Calculated properties

ZnO (space group P63mc) doped with 1.2×10²¹ cm⁻³ P (2.78% of the Zn sublattice), periodic array of neutral dopants, at the undoped r2SCAN lattice, site symmetry m | DFT (r2SCAN) (remark: not checked against measurements; another form is close in energy, and other methods may prefer it) | lattice strain parallel to c on releasing the cell constraint 0.069 % | stress-free strain perpendicular to c 0.256 % | linear lattice strain per unit dopant concentration 1.65 Å3 | calculated ΔEg from dopant-induced strain only -0.006 eV